Within HSE, a Re dopant on an Al site (Re(Al)) in AlTi3C (R-3m, #166) (site fraction 1/7) is found to have an electronic DOS in a window of about ±0.4 eV centered on the Fermi energy of 0.405 states/eV per atom.
Within r2SCAN+rVV10, Al5NiLa3 (P31m, #157) is found to have an electronic DOS in a window of about ±0.4 eV centered on the Fermi energy of 0.608 states/eV per atom.
Within optB86b-vdW, an Ag dopant on a Pd site (Ag(Pd)) (8-fold site) in Ga4Pd3Y (P4/mmm, #123) (16.7% Ag substitution) is found to have an electronic DOS in a window of about ±0.4 eV centered on the Fermi energy of 0.465 states/eV per atom.
In substituting for Al (next to 7 Al and 5 W) in W2MoAl8 (C2/m) (1 in 24) was studied in optPBE-vdW (remark: doubtful: the average over energy may be far from the value at the Fermi level itself, and can even change the other way), where its electronic DOS in a window of about ±0.4 eV centered on the Fermi energy equals 0.216 states/eV per atom.
Ag substituting for Cu in RuCu2Al6 (P-3m1) (1 in 8) was studied in r²SCAN, where its electronic DOS in a window of about ±0.4 eV centered on the Fermi energy equals 0.362 states/eV per atom.
Al2RhRu2Nb (P4mm, #99) was studied in AM05, where its electronic DOS in a window of about ±0.4 eV centered on the Fermi energy equals 0.509 states/eV per atom.
Within GGA-PBEsol, a Cu dopant on a Ni site (Cu(Ni)) (next to 1 Ge, 3 Ni, 6 Ru and 4 Si) in Ni5Ru2Ge2Si2 (P3m1, #156) (site fraction 1/15) is found to have an electronic DOS in a window of about ±0.4 eV centered on the Fermi energy of 0.544 states/eV per atom.
A neutral Te monovacancy (V(Te)) (2-fold site) in As2Te5 (C2/m, #12) (calculated in a cell of 35 atoms) was studied in r²SCAN, where its electronic DOS in a window of about ±0.4 eV centered on the Fermi energy equals 0.245 states/eV per atom.